Calculated properties

Task: estimate the AM05 result for CaLaO4 (space group #8) (remark: doubtful: it includes the strain energy of another functional's geometry).
Answer: enthalpy of formation -2.42 eV per atom

Task: estimate the DFT-PBEsol result for ordered MgCo2As1.5P0.5 (space group #38).
Answer: K_0 127 GPa

Q: What does rMS-RPBEl give for Lu2Pt (space group #62)?
A: The calculated E_g is 0.00 eV.

Task: estimate the v2-sregTM result for Pb2CdTe3 (space group Immm).
Answer: electronic DOS in a window of about ±0.4 eV centered on the Fermi energy 0.134 states/eV per atom